Computed values

compound, space group, case, theory, remark, result
hexagonal zinc monoxide, "P6_3mc, hexagonal", "(0001) surface plane, wurtzite structure, 20.9 Å slab, relaxed in the 1×1 cell, cut between atomic planes 1.98 Å apart, with Zn outermost on one side and O on the other, on the side cut with Zn outermost, for the O atom 0.46 Å below the outermost atom", DFT (r2SCAN), may depend on the slab's thickness, outward relaxation relative to the bulk-terminated position 0.06 Å; in-plane displacement from the bulk position 0.00 Å; partial charge from Bader analysis -1.28 e; nearest O–Zn separation 1.925 Å
Si2N2O, Cmc21, "(010) surface, sinoite structure, axes c < b < a, 16.5 Å slab, relaxed in the 1×1 cell, cut between atomic planes 1.37 Å apart, with N outermost on both sides, for the Si atom 0.38 Å below the outermost atom", DFT (r2SCAN), -, outward relaxation relative to the bulk-terminated position -0.21 Å; in-plane displacement from the bulk position 0.23 Å; partial charge from Bader analysis 2.99 e; nearest Si–N separation 1.598 Å
cubic hafnium(III) nitride, "Fm-3m, cubic", "(111) surface plane, 15.7 Å slab, relaxed in the 1×1 cell, cut between atomic planes 1.31 Å apart, with N outermost on one side and Hf on the other, on the side cut with N outermost, for the Hf atom 0.78 Å below the outermost atom", DFT (r2SCAN), r2SCAN probably overstates the clean faces' magnetism, outward relaxation relative to the bulk-terminated position 0.25 Å; in-plane displacement from the bulk position 0.00 Å; partial charge from Bader analysis 2.25 e; nearest Hf–N separation 2.002 Å; atomic magnetic moment 0.00 μB
orthorhombic zirconium disilicide, "Cmcm, orthorhombic", "(101) surface plane, C49 structure, axes c < a < b, 13.0 Å slab, relaxed in the 1×1 cell, a cut that shares one atomic plane's atoms between the two sides, with Si outermost on one side and Zr and Si on the other, on the side cut with Si outermost, for the Zr atom 0.50 Å below the outermost atom", DFT (r2SCAN), may depend on the slab's thickness, outward relaxation relative to the bulk-terminated position -0.14 Å; in-plane displacement from the bulk position 0.02 Å; partial charge from Bader analysis 1.43 e; nearest Zr–Si separation 2.618 Å
Co, Fm-3m, "A step (close-packed, with a square microfacet) on the (111) surface, unreconstructed, one layer high, from the vicinal (335) surface with terraces 7.8 Å wide, for the Co atom with 7 neighbours within 2.94 Å", DFT (PBEsol), -, atomic shift from the bulk-truncated position perpendicular to the vicinal plane (positive toward the vacuum) -0.11 Å; mean bond strain with respect to the bulk crystal -1.9 %; centre of gravity of the occupied d states referenced to the Fermi energy -2.02 eV; atomic magnetic moment 1.82 μB
cubic wolfram, "Im-3m, cubic", "[-111] step on the (211) surface, unreconstructed, one layer high, from the vicinal (523) surface with terraces 11.2 Å wide, mean over the W atoms with 8 neighbours within 3.28 Å", DFT (PBEsol), -, atomic shift from the bulk-truncated position perpendicular to the vicinal plane (positive toward the vacuum) -0.17 Å; mean bond strain with respect to the bulk crystal -2.7 %; centre of gravity of the occupied d states referenced to the Fermi energy -2.23 eV
cubic beryllium telluride, "F-43m, cubic", "(110) surface plane, 20.0 Å slab, relaxed in the 1×1 cell, cut between atomic planes 2.00 Å apart, with Be and Te outermost on both sides, for the Be atom 2.09 Å below the outermost atom", DFT (r2SCAN), -, outward relaxation relative to the bulk-terminated position 0.07 Å; in-plane displacement from the bulk position 0.02 Å; partial charge from Bader analysis 1.52 e; nearest Be–Te separation 2.458 Å
cubic beryllium selenide, "F-43m, cubic", "(110) surface plane, 18.3 Å slab, relaxed in the 1×1 cell, cut between atomic planes 1.83 Å apart, with Be and Se outermost on both sides, for the Be atom 0.54 Å below the outermost atom", DFT (r2SCAN), -, outward relaxation relative to the bulk-terminated position -0.43 Å; in-plane displacement from the bulk position 0.35 Å; partial charge from Bader analysis 1.62 e; nearest Be–Se separation 2.155 Å